compound  symmetry  functional  elastic tensor component C44 [GPa]  Poisson's ratio (Voigt–Reuss–Hill average)  isotropic aggregate VP [km s⁻¹]  shear sound speed (polycrystalline) [km s⁻¹]  θD from elastic constants [K]
TiPd2In  P63/mmc  PET-MAD-S 1.6 (machine-learned potential)  34.24  0.358  4.544  2.136  277.1